With PBEsol, we obtain for a 2D sheet of Ge2S3Te (ε_biax = +0.8% in plane) a DOS near EF (about ±0.2 eV) of 0.260 states/eV per atom and a mean normal membrane stress (tension positive) of 0.820 N/m. Calculations on CaYSe2 (R-3m, #166) ((0001)-plane biaxial strain: +4.5%) with LAK yield a DOS near EF (about ±0.2 eV) of 0.461 states/eV per atom, a mean Fermi velocity ⟨vF⟩ of 5.276 10⁵ m/s, a strain energy of 33.96 meV per atom and an average in-plane stress (tensile positive) of 4.342 GPa. With HSE06, we obtain for Ti5C2N3 (Immm, #71) (+3% biaxial strain parallel to (001), zero out-of-plane strain) a DOS near EF (about ±0.2 eV) of 0.287 states/eV per atom, a strain energy of 37.02 meV per atom and an average in-plane stress (tensile positive) of 19.38 GPa. Calculations on PbWS2Se2 (C2/m, #12) with rVV10 yield a DOS near EF (about ±0.2 eV) of 0.477 states/eV per atom.